When C14 Laves phase ScTc$_{2}$ is calculated with DFT-r2SCAN, the crystallographic density D$_{x}$ is 7.95 g/cm^3, the formation energy ΔE$_{cp}$ relative to the most competing phases is -109 meV per atom, the atomisation energy per atom is 5.84 eV/atom and the D(E$_{F}$) is 1.05 per eV per atom. When Cs$_{2}$Cr$_{2}$Cl$_{5}$F in Cc is calculated with r2SCAN+U+rVV10, the formation enthalpy is -1.97 eV/atom. When CeU$_{4}$N$_{5}$ in R$\bar{3}$m is calculated with DFT-r2SCAN, the largest site-resolved magnetic moment is 1.52 μB, the magnetization is 0.00 T, the spin polarization ratio at the Fermi energy (absolute value) is 0.0 % and the E(lowest non-FM order) − E(FM) is -23 meV per magnetic atom. When Cs$_{2}$YCuSb$_{2}$ in P$\bar{4}$m2 is calculated with DFT-HSE06, the theoretical E$_{g}$ is 1.64 eV. We ran HSE06 with 15% exact exchange on iron monoxide in P4$_{2}$/mmc (share: 15) and found that its band gap calculated using HSE06 with 15% Hartree–Fock exchange is 0.39 eV. We ran DFT-r2SCAN on ScMnH8 in I-4 (no spin) and found that its formation enthalpy is -0.15 eV/atom. We ran a learned potential, on a structure that the potential relaxed and DFT didn't on NaSbTe$_{2}$ in P6$_{3}$mc and found that its volume of the MLFF-optimized structure without DFT optimization is 30.67 Å³/atom, its energy of formation ΔE$_{f}$ from a machine-learned interatomic potential at the geometry optimized with that potential rather than DFT is -0.500 eV/atom and its ΔE$_{MLIP}$ vs. competing phases (MLIP-relaxed, not DFT-relaxed) is 6 meV per atom. When Na$_{2}$MnTe$_{2}$ in Ibam is calculated with r2SCAN+rVV10, the magnetic moment is 0.00 μ_B/atom. When bismuth magnesium titanate in Cm is calculated with vdW-DF3-opt2, the formation enthalpy is -2.25 eV/atom. We ran DFT-r2SCAN on Ac2Ti3O9 in P4/mmm and found that its magnetic moment is 0.00 μ_B/atom. We ran DFT-r2SCAN on Ca2O in R-3m and found that its formation enthalpy is -1.96 eV/atom. We ran r2SCAN+U on NaYFe$_{2}$O$_{4}$ in C2/m and found that its largest site-resolved magnetic moment is 3.29 μB, its magnetization is 0.00 T and its E(lowest non-FM order) − E(FM) is -51 meV per magnetic atom. When Fe$_{2}$Ge in P6/mmm is calculated with DFT-r2SCAN, the mean atomic volume is 14.7 Å³/atom. When GdRh$_{2}$Si$_{2}$ in I4/mmm is calculated with r2SCAN+rVV10, the crystallographic density D$_{x}$ is 8.54 g/cm^3, the formation energy ΔE$_{cp}$ relative to the most competing phases is -102 meV per atom, the atomisation energy per atom is 6.29 eV/atom and the D(E$_{F}$) is 0.24 per eV per atom. When Rb$_{2}$CuGaI$_{6}$ in P1 is calculated with DFT-HSE06, the theoretical minimum direct energy gap is 2.35 eV. When Li$_{2}$V(PO$_{4}$)F$_{2}$ in C2 (element: Li) is calculated with r2SCAN+U, the E$_{hull}$ after complete Li extraction is 80 meV per atom. We ran r2SCAN+rVV10 on Ba$_{2}$Mn$_{2}$SnAs$_{4}$ in P$\bar{4}$m2 and found that its E(lowest non-FM order) − E(FM) is -458 meV per magnetic atom. When Cs3Fe3O2Cl8 in Imm2 is calculated with r2SCAN+U, the formation enthalpy is -1.61 eV/atom. When SrMnCuAs$_{2}$ in I$\bar{4}$m2 is calculated with DFT-r2SCAN, the crystallographic density D$_{x}$ is 5.74 g/cm^3, the atomisation energy per atom is 3.69 eV/atom and the D(E$_{F}$) is 0.223 per eV per atom. When CrWO$_{4}$ in P$\bar{1}$ is calculated with DFT-PBE, the crystallographic density D$_{x}$ is 7.84 g/cm^3, the formation energy ΔE$_{cp}$ relative to the most competing phases is 49 meV per atom and the atomisation energy per atom is 6.17 eV/atom. We ran r2SCAN+rVV10 on LiSrBi in Pnma and found that its mean atomic volume is 28.6 Å³/atom. When Cu2GeSe3 in Pm is calculated with DFT-PBE, the magnetic moment is 0.00 μ_B/atom. We ran DFT-r2SCAN on aluminium orthophosphate in P3$_{1}$ and found that its magnetic moment is 0.00 μ_B/atom. When HgBe2O3 in Cmmm is calculated with DFT-r2SCAN, the crystallographic density D$_{x}$ is 6.74 g/cm^3, the formation energy ΔE$_{cp}$ relative to the most competing phases is 157 meV per atom and the atomisation energy per atom is 4.73 eV/atom.